Computed values

1. non-crystalline B<sub>40</sub>Mo<sub>31</sub>W<sub>19</sub>Ti<sub>10</sub>: DFT-r2SCAN (remark: a learned potential made the glass) harmonic specific heat at 100 K 0.129 J/g·K, harmonic specific heat at 150 K 0.183 J/g·K, harmonic specific heat at 200 K 0.220 J/g·K, harmonic specific heat at 250 K 0.248 J/g·K, harmonic specific heat at 300 K 0.268 J/g·K, harmonic specific heat at 400 K 0.293 J/g·K
2. non-crystalline Se<sub>46</sub>Ge<sub>40</sub>In<sub>14</sub>: r²SCAN+rVV10 (remark: a learned potential made the glass) harmonic specific heat at 500 K 0.301 J/g·K, harmonic specific heat at 600 K 0.303 J/g·K
3. a-Fe<sub>59</sub>Co<sub>23</sub>B<sub>12</sub>Al<sub>6</sub>: DFT-r2SCAN (remark: a learned potential made the glass) harmonic specific heat at 500 K 0.483 J/g·K, harmonic specific heat at 600 K 0.489 J/g·K
4. non-crystalline ZnO-MgO-Al<sub>2</sub>O<sub>3</sub> (29.8 mol% MgO and 10.5 mol% Al<sub>2</sub>O<sub>3</sub>, balance ZnO): r²SCAN+rVV10 (remark: a learned potential made the glass) harmonic specific heat at 500 K 0.721 J/g·K, harmonic specific heat at 600 K 0.746 J/g·K
5. amorphous Si65Ba35 oxynitride with 55% N: r²SCAN+rVV10 (remark: a learned potential made the glass) harmonic specific heat at 500 K 0.550 J/g·K, harmonic specific heat at 600 K 0.580 J/g·K
6. non-crystalline Se<sub>43</sub>Ge<sub>38</sub>Ga<sub>19</sub>: r²SCAN+rVV10 (remark: a learned potential made the glass) harmonic specific heat at 100 K 0.225 J/g·K, harmonic specific heat at 150 K 0.273 J/g·K, harmonic specific heat at 200 K 0.297 J/g·K, harmonic specific heat at 250 K 0.309 J/g·K, harmonic specific heat at 300 K 0.316 J/g·K, harmonic specific heat at 400 K 0.323 J/g·K
7. non-crystalline S<sub>39</sub>Ge<sub>37</sub>Sb<sub>24</sub>: r²SCAN+rVV10 (remark: a learned potential made the glass) harmonic specific heat at 500 K 0.353 J/g·K, harmonic specific heat at 600 K 0.356 J/g·K
8. non-crystalline GeO<sub>2</sub>/Ga<sub>2</sub>O<sub>3</sub>-doped SnO<sub>2</sub> (16.4 mol% GeO<sub>2</sub> and 2.6 mol% Ga<sub>2</sub>O<sub>3</sub>): r²SCAN+rVV10 (remark: a learned potential made the glass) harmonic specific heat at 500 K 0.467 J/g·K, harmonic specific heat at 600 K 0.484 J/g·K
9. amorphous Si80La15Zr5 oxynitride with 35% N: r²SCAN+rVV10 (remark: a learned potential made the glass) harmonic specific heat at 100 K 0.192 J/g·K, harmonic specific heat at 150 K 0.306 J/g·K, harmonic specific heat at 200 K 0.403 J/g·K, harmonic specific heat at 250 K 0.485 J/g·K, harmonic specific heat at 300 K 0.554 J/g·K, harmonic specific heat at 400 K 0.656 J/g·K
10. amorphous Si71Li29 oxide: r²SCAN+rVV10 (remark: a learned potential made the glass) harmonic specific heat at 100 K 0.294 J/g·K, harmonic specific heat at 150 K 0.471 J/g·K, harmonic specific heat at 200 K 0.619 J/g·K, harmonic specific heat at 250 K 0.740 J/g·K, harmonic specific heat at 300 K 0.840 J/g·K, harmonic specific heat at 400 K 0.989 J/g·K
11. non-crystalline Te<sub>68</sub>Ge<sub>32</sub>: r²SCAN+rVV10 (remark: a learned potential made the glass) harmonic specific heat at 100 K 0.181 J/g·K, harmonic specific heat at 150 K 0.203 J/g·K, harmonic specific heat at 200 K 0.213 J/g·K, harmonic specific heat at 250 K 0.217 J/g·K, harmonic specific heat at 300 K 0.220 J/g·K, harmonic specific heat at 400 K 0.223 J/g·K
12. amorphous La35Sc26Ti23Zr16 oxide: r²SCAN+rVV10 (remark: a learned potential made the glass) harmonic specific heat at 500 K 0.538 J/g·K, harmonic specific heat at 600 K 0.554 J/g·K
13. a-Ta<sub>76</sub>Mo<sub>19</sub>Ni<sub>5</sub>: DFT-r2SCAN (remark: a learned potential made the glass; some cells are partly ordered) harmonic specific heat at 100 K 0.115 J/g·K, harmonic specific heat at 150 K 0.135 J/g·K, harmonic specific heat at 200 K 0.144 J/g·K, harmonic specific heat at 250 K 0.149 J/g·K, harmonic specific heat at 300 K 0.151 J/g·K, harmonic specific heat at 400 K 0.154 J/g·K
14. non-crystalline SiO<sub>2</sub>-B<sub>2</sub>O<sub>3</sub>-P<sub>2</sub>O<sub>5</sub> (15.5 mol% B<sub>2</sub>O<sub>3</sub> and 13.5 mol% P<sub>2</sub>O<sub>5</sub>, balance SiO<sub>2</sub>): r²SCAN+rVV10 (remark: a learned potential made the glass; the cells have voids) harmonic specific heat at 100 K 0.280 J/g·K, harmonic specific heat at 150 K 0.427 J/g·K, harmonic specific heat at 200 K 0.554 J/g·K, harmonic specific heat at 250 K 0.662 J/g·K, harmonic specific heat at 300 K 0.755 J/g·K, harmonic specific heat at 400 K 0.901 J/g·K
15. non-crystalline Si<sub>0.83</sub>La<sub>0.1</sub>Al<sub>0.07</sub>O<sub>0.56</sub>N<sub>0.91</sub>: r²SCAN+rVV10 (remark: a learned potential made the glass) harmonic specific heat at 100 K 0.177 J/g·K, harmonic specific heat at 150 K 0.303 J/g·K, harmonic specific heat at 200 K 0.417 J/g·K, harmonic specific heat at 250 K 0.515 J/g·K, harmonic specific heat at 300 K 0.597 J/g·K, harmonic specific heat at 400 K 0.720 J/g·K
16. amorphous La53Ti35Y12 oxide: r²SCAN+rVV10 (remark: a learned potential made the glass) harmonic specific heat at 100 K 0.189 J/g·K, harmonic specific heat at 150 K 0.276 J/g·K, harmonic specific heat at 200 K 0.339 J/g·K, harmonic specific heat at 250 K 0.383 J/g·K, harmonic specific heat at 300 K 0.415 J/g·K, harmonic specific heat at 400 K 0.454 J/g·K
17. non-crystalline HfO<sub>2</sub>-TiO<sub>2</sub>-Nb<sub>2</sub>O<sub>5</sub> (24.2 mol% TiO<sub>2</sub> and 5.3 mol% Nb<sub>2</sub>O<sub>5</sub>, balance HfO<sub>2</sub>): r²SCAN+rVV10 (remark: a learned potential made the glass) harmonic specific heat at 100 K 0.134 J/g·K, harmonic specific heat at 150 K 0.202 J/g·K, harmonic specific heat at 200 K 0.257 J/g·K, harmonic specific heat at 250 K 0.298 J/g·K, harmonic specific heat at 300 K 0.329 J/g·K, harmonic specific heat at 400 K 0.368 J/g·K
18. non-crystalline S<sub>38</sub>Sb<sub>33</sub>As<sub>29</sub>: r²SCAN+rVV10 (remark: a learned potential made the glass) harmonic specific heat at 500 K 0.329 J/g·K, harmonic specific heat at 600 K 0.331 J/g·K
19. non-crystalline La<sub>2</sub>O<sub>3</sub>/Ta<sub>2</sub>O<sub>5</sub>-doped ZrO<sub>2</sub> (15 mol% La<sub>2</sub>O<sub>3</sub> and 4.8 mol% Ta<sub>2</sub>O<sub>5</sub>): r²SCAN+rVV10 (remark: a learned potential made the glass) harmonic specific heat at 500 K 0.467 J/g·K, harmonic specific heat at 600 K 0.481 J/g·K
20. non-crystalline Si<sub>0.21</sub>C<sub>0.63</sub>N<sub>0.16</sub> (mass density 2.196 g cm⁻³): r²SCAN+rVV10 (remark: a learned potential made the glass) harmonic specific heat at 100 K 0.181 J/g·K, harmonic specific heat at 150 K 0.344 J/g·K, harmonic specific heat at 200 K 0.503 J/g·K, harmonic specific heat at 250 K 0.648 J/g·K, harmonic specific heat at 300 K 0.775 J/g·K, harmonic specific heat at 400 K 0.977 J/g·K
21. non-crystalline Se<sub>83</sub>Ga<sub>17</sub>: r²SCAN+rVV10 (remark: a learned potential made the glass) harmonic specific heat at 500 K 0.316 J/g·K, harmonic specific heat at 600 K 0.318 J/g·K
22. non-crystalline In<sub>2</sub>O<sub>3</sub>-SnO<sub>2</sub>-WO<sub>3</sub> (36.6 mol% SnO<sub>2</sub> and 22.5 mol% WO<sub>3</sub>, balance In<sub>2</sub>O<sub>3</sub>): r²SCAN+rVV10 (remark: a learned potential made the glass) harmonic specific heat at 100 K 0.158 J/g·K, harmonic specific heat at 150 K 0.228 J/g·K, harmonic specific heat at 200 K 0.281 J/g·K, harmonic specific heat at 250 K 0.321 J/g·K, harmonic specific heat at 300 K 0.350 J/g·K, harmonic specific heat at 400 K 0.388 J/g·K
23. a-Ni<sub>0.6</sub>Nb<sub>0.4</sub>: DFT-r2SCAN (remark: a learned potential made the glass) harmonic specific heat at 100 K 0.207 J/g·K, harmonic specific heat at 150 K 0.268 J/g·K, harmonic specific heat at 200 K 0.297 J/g·K, harmonic specific heat at 250 K 0.313 J/g·K, harmonic specific heat at 300 K 0.322 J/g·K, harmonic specific heat at 400 K 0.332 J/g·K
24. non-crystalline SnO<sub>2</sub>-WO<sub>3</sub>-SiO<sub>2</sub> (18 mol% WO<sub>3</sub> and 10 mol% SiO<sub>2</sub>, balance SnO<sub>2</sub>): r²SCAN+rVV10 (remark: a learned potential made the glass) harmonic specific heat at 500 K 0.442 J/g·K, harmonic specific heat at 600 K 0.460 J/g·K
25. amorphous Y39Ta36Ti25 oxide: r²SCAN+rVV10 (remark: a learned potential made the glass) harmonic specific heat at 500 K 0.461 J/g·K, harmonic specific heat at 600 K 0.477 J/g·K
26. a-W<sub>71</sub>Al<sub>29</sub>: DFT-r2SCAN (remark: a learned potential made the glass; some cells are partly ordered) harmonic specific heat at 100 K 0.109 J/g·K, harmonic specific heat at 150 K 0.137 J/g·K, harmonic specific heat at 200 K 0.153 J/g·K, harmonic specific heat at 250 K 0.161 J/g·K, harmonic specific heat at 300 K 0.166 J/g·K, harmonic specific heat at 400 K 0.172 J/g·K
27. a-Mo<sub>38</sub>Si<sub>31</sub>W<sub>18</sub>Ni<sub>13</sub>: DFT-r2SCAN (remark: a learned potential made the glass) harmonic specific heat at 100 K 0.150 J/g·K, harmonic specific heat at 150 K 0.203 J/g·K, harmonic specific heat at 200 K 0.233 J/g·K, harmonic specific heat at 250 K 0.251 J/g·K, harmonic specific heat at 300 K 0.261 J/g·K, harmonic specific heat at 400 K 0.273 J/g·K
28. non-crystalline ZrO<sub>2</sub>-Ta<sub>2</sub>O<sub>5</sub> (25 mol% Ta<sub>2</sub>O<sub>5</sub>, balance ZrO<sub>2</sub>): r²SCAN+rVV10 (remark: a learned potential made the glass) harmonic specific heat at 500 K 0.436 J/g·K, harmonic specific heat at 600 K 0.452 J/g·K
29. non-crystalline Fe<sub>29</sub>Co<sub>28</sub>B<sub>26</sub>P<sub>17</sub>: DFT-r2SCAN (remark: a learned potential made the glass) harmonic specific heat at 100 K 0.225 J/g·K, harmonic specific heat at 150 K 0.339 J/g·K, harmonic specific heat at 200 K 0.415 J/g·K, harmonic specific heat at 250 K 0.466 J/g·K, harmonic specific heat at 300 K 0.500 J/g·K, harmonic specific heat at 400 K 0.542 J/g·K
30. amorphous Ti29Te71 oxide: r²SCAN+rVV10 (remark: a learned potential made the glass) harmonic specific heat at 500 K 0.492 J/g·K, harmonic specific heat at 600 K 0.507 J/g·K
31. amorphous As39Ge26S35: r²SCAN+rVV10 (remark: a learned potential made the glass) harmonic specific heat at 500 K 0.407 J/g·K, harmonic specific heat at 600 K 0.411 J/g·K
32. non-crystalline Al<sub>2</sub>O<sub>3</sub>-ZrO<sub>2</sub>-SiO<sub>2</sub>-HfO<sub>2</sub> (29.9 mol% Al<sub>2</sub>O<sub>3</sub>, 19.5 mol% SiO<sub>2</sub> and 11.7 mol% HfO<sub>2</sub>, balance ZrO<sub>2</sub>): r²SCAN+rVV10 (remark: a learned potential made the glass) harmonic specific heat at 500 K 0.664 J/g·K, harmonic specific heat at 600 K 0.695 J/g·K